Computed values

Formula, Symmetry, System, Method, Conduction band minimum below the vacuum level [eV]
(11-20) Ga2CS surface, R3m, film 3.5 angstroms in thickness, PBE+D3(BJ), 3.95